Simulation summary

Q: What does rVV10 give for Cu2SiO3 (space group Cmc21) (+1.6% biaxial strain in (100), no Poisson relaxation) (remark: without LO-TO splitting)?
A: The highest optical phonon frequency at Γ is 1052 cm-1.

Q: What does PBEsol give for tetragonal KNbO3 (uniaxial [001] strain of -1.5%)?
A: The lowest zone-center optical phonon frequency (negative if imaginary) is -152.0 cm-1.

Q: What does PET-OMAD-S (machine-learned potential) give for Nb3Ru (space group P4/mmm)?
A: The V/N is 16.4 A^3/atom.

Q: What does r2SCAN+D3(BJ) give for ordered Sc0.375In0.375Al0.25N (space group P2/m)?
A: The E_f is -1.10 eV atom⁻¹.

Q: What does SevenNet-0+D3(BJ) (machine-learned potential) give for BaSiSe3 (space group C2/m)?
A: The E_f is -1.18 eV atom⁻¹.

Task: estimate the MS0 result for In3NAs2 (space group P3m1).
Answer: V/N 24.0 A^3/atom

Q: What does HSE06 give for ordered KLiSe0.5Te0.5 (space group P4mm) (+2.4% [110] uniaxial strain, lateral dimensions fixed)?
A: The lowest zone-center optical phonon frequency (negative if imaginary) is 77.45 cm-1.

Task: estimate the PBEsol result for Sr2BiTaO6 (space group Fm-3m) (remark: without LO-TO splitting).
Answer: highest optical phonon frequency at Γ 835 cm-1

Task: estimate the rev-vdW-DF2 result for BaNa2Mg (space group Fm-3m).
Answer: E_f 0.01 eV atom⁻¹

Task: estimate the WC result for Y2ZrC3 (space group I4/mmm).
Answer: near-Fermi-level density of states (DOS, window half-width ≈ 0.2 eV) 0.625 states/eV per atom

Task: estimate the SevenNet-l3i5 (machine-learned potential) result for Nb2O3 (space group C2/c).
Answer: V/N 11.6 A^3/atom

Task: estimate the PBEsol result for ordered Mg0.5Zn0.5Se0.75Te0.25 (space group C2) (remark: without LO-TO splitting).
Answer: highest optical phonon frequency at Γ 286 cm-1

Q: What does PET-OMAD-S+D3(BJ) (machine-learned potential) give for Cs2PbClBr5 (space group I4mm)?
A: The elastic tensor component C44 is 11.82 GPa, the ν_H is 0.276, the longitudinal sound velocity v_l (polycrystalline) is 2.376 km s⁻¹, the polycrystalline transverse sound velocity is 1.322 km s⁻¹ and the Debye temperature from elastic constants is 137.8 K.

Task: estimate the MACE-MPA-0 (machine-learned potential) result for Ag2Zn (space group I4/mmm) ((100) in-plane biaxial strain of -1.2%).
Answer: energy difference ΔE with respect to the unstrained lattice 1.462 meV/atom and mean in-plane stress σ_∥ (positive = tensile) -1.210 GPa

Task: estimate the HSE06 result for LiAlTe2 (space group P-3m1).
Answer: calculated bandgap energy 1.14 eV

Task: estimate the PBEsol result for Ir3PtRh4 (space group R-3m).
Answer: elastic tensor component C33 626.2 GPa, elastic tensor component C44 171.3 GPa, largest normal-mode wavenumber at the simulation cell's Brillouin-zone center 245.0 cm-1, energy relative to the composition-weighted average of IrRh and PtRh in their R-3m forms 20.70 meV/atom, ν_H 0.257 and longitudinal sound velocity v_l (polycrystalline) 5.756 km s⁻¹

Q: What does SCAN give for Hg4SSeTe2 (space group I-42m) (remark: doubtful: it includes the strain energy of another functional's geometry)?
A: The E_f is -0.15 eV atom⁻¹.

Q: What does r2SCAN+D3(BJ) give for HfZrS3Te (space group P3m1) (-0.75% biaxial strain in the (0001) plane)?
A: The V/N is 24.2 A^3/atom.

Q: What does PBEsol+DMFT give for Ti2ZnN (space group Cmcm)?
A: The largest long-lived d-shell local moment in the paramagnetic state is 0.152 μB, the highest instantaneous on-site magnetic moment of the d electrons is 1.640 μB and the quasi-particle mass in units of the bare band mass is 1.204.

Task: estimate the r2SCAN+rVV10 result for Ti6As (space group P-31m).
Answer: calculated bandgap energy 0.00 eV

Q: What does HSE06 give for ZrTi2Pd3Si3 (space group P3m1) (remark: without LO-TO splitting)?
A: The highest optical phonon frequency at Γ is 326 cm-1.

Task: estimate the rSCAN result for anti-CdI2-type Ta2C (+1.2% [11-20]/[1-100] shear strain).
Answer: near-Fermi-level density of states (DOS, window half-width ≈ 0.2 eV) 0.234 states/eV per atom

Task: estimate the r²SCAN result for Hf8TeSeS2 (space group Imm2).
Answer: V/N 20.8 A^3/atom

Task: estimate the HSE06 result for BaIrRhC2 (space group I-4m2).
Answer: lowest zone-center optical phonon frequency (negative if imaginary) 47.77 cm-1

Task: estimate the r²SCAN result for CaS2 (space group I4/mcm).
Answer: elastic tensor component C13 22.56 GPa, elastic tensor component C33 109.7 GPa, elastic tensor component C44 32.36 GPa, ν_H 0.239, longitudinal sound velocity v_l (polycrystalline) 6.367 km s⁻¹ and polycrystalline transverse sound velocity 3.728 km s⁻¹

Task: estimate the PET-OMAD-S (machine-learned potential) result for B2 YRh (remark: without LO-TO splitting).
Answer: highest optical phonon frequency at Γ 148 cm-1

Q: What does optB88-vdW give for Cu2ZnCl4 (space group I-42m) (remark: without LO-TO splitting)?
A: The highest optical phonon frequency at Γ is 267 cm-1.

Q: What does r2SCAN+rVV10 give for CaPb2Br6 (space group R-3m) (remark: without LO-TO splitting)?
A: The highest optical phonon frequency at Γ is 225 cm-1.

Q: What does r2SCAN+D3(BJ)-ATM give for ordered Hg0.5Zn0.5O (space group R3m)?
A: The calculated bandgap energy is 0.00 eV.

Q: What does LDA give for GeSiO4 (space group Cmmm)?
A: The calculated bandgap energy is 3.11 eV.

Q: What does r²SCAN give for K3Br2ClF6 (space group C2/m)?
A: The one-third of the trace of the high-frequency dielectric tensor is 2.116 and the n_∞ (orientational average) is 1.455.

Task: estimate the LC-ωPBE result for MgPb3S4 (space group C2/m).
Answer: calculated smallest direct gap 5.908 eV